the insertion channel of the gas-phase SiF2 + SiCl(CH3)3 reaction leading to CH3Si(CH3)2SiClF2 was studied in ωB97X-D3(BJ), where its length of the reacting Si–Cl bond in the first reactant equals 2.08 angstrom, its first-reactant Mayer bond order for the Si–Cl bond that undergoes reaction equals 1.09 and its Hirshfeld stockholder charge of the first reactant's silicon atom equals 0.39 e.
the protonolysis reaction SiHCl3(g) + CH3C(O)OH(g) → SiHCl2OC(CH3)(O)(g) + HCl(g) was studied in ωB97X-D3(BJ), where its length of the reacting Si–Cl bond in the first reactant equals 2.03 angstrom, its first-reactant Mayer bond order for the Si–Cl bond that undergoes reaction equals 1.22, its Hirshfeld stockholder charge of the first reactant's silicon atom equals 0.35 e, its r(H-O) for the reacting bond of reactant 2 equals 0.97 angstrom and its H-O Mayer BO (reacting bond, reactant 2) equals 0.95.